Ta3W2Ru [P4/mmm, #123]; PET-OMAD-S (machine-learned potential); G_VRH 84.51 GPa; Young's modulus (Voigt–Reuss–Hill average) 227.1 GPa; single-crystal elastic constant C11 357.6 GPa; single-crystal elastic constant C12 199.3 GPa; single-crystal elastic constant C13 172.5 GPa; single-crystal elastic constant C33 373.6 GPa
Sc7Ge2Te2 [Imm2, #44]; r2SCAN; N(E) within ~0.4 eV of EF 0.884 states/eV per atom
CdSn3Te4 [P4/mmm, #123], (110) surface, slab thickness = 9.3 Å; PBEsol; theoretical band-gap energy 0.00 eV [experiment: CdSn3Te4 (rock salt, Fm-3m): optical gap 0.8 eV (film, direct, optical transmittance)]
WPt3Ni [C2/c, #15]; HSE06 (remark: doubtful: it includes the strain energy of another functional's geometry); ΔHf -0.25 eV/atom
Pd3AgHg3 [C2/m, #12]; PBEsol; ΔHf -0.17 eV/atom
Ti6GaC [R-3]; r2SCAN; volume 15.5 A^3/atom
SrMgLaIn [P4mm, #99]; SevenNet-0 (machine-learned potential); ΔHf -0.31 eV/atom
In5N2AsSb2 [Cm, #8], (010) surface, slab thickness = 6.0 Å; r2SCAN+SOC; ionization energy 4.99 eV